Computed values

[r2SCAN] Na2InScS4 [P-3m1]: static ε_r = 14.3
[r2SCAN] Ag3TiF7 [Cm]: static ε_r = 13.3
[r2SCAN] Ca2GeSiN4 [I-4]: static ε_r = 14.6
[PBEsol] zinc-blende CdTe [F-43m], +1.12% shear strain between [001] and [110] (remark: doubtful): static ε_r = 12.0 [measured: unstrained CdTe (zincblende, F-43m): static permittivity = 10.4 (300 K)]
[r²SCAN+D3(BJ)] SrAgO2 [C2/m], under uniaxial strain of -1.2% in the [001] direction (remark: doubtful): static ε_r = 18.1
[PBEsol] MgIn2S4 [I-4]: static ε_r = 8.7
[r2SCAN] Na2HgS2 [I4/mmm], on the lattice of Na2HgSe2: static ε_r = 8.6
[r²SCAN+D4] layered antiperovskite Li7O2Br3: static ε_r = 11.8
[PBEsol] RbTlS2 [P-6m2]: static ε_r = 10.6
[r2SCAN] LaScTa2O8 [C2]: static ε_r = 33.1
[r2SCAN] PtZnF6 [R-3]: static ε_r = 5.5
[PBEsol] NaK3S2 [P-4m2]: static ε_r = 7.4
[r²SCAN+D3(BJ)-ATM] Ba2BiTaO6 [R-3]: static ε_r = 98.2
[PBEsol] InBN2 [P-4m2], at 1.5 GPa (remark: doubtful): static ε_r = 17.6
[r²SCAN+D3(BJ)] Mg2Cd3Te5 [I-4m2]: static ε_r = 9.0
[r2SCAN] MgTlF3 [Pm-3m], at 2 GPa: static ε_r = 13.7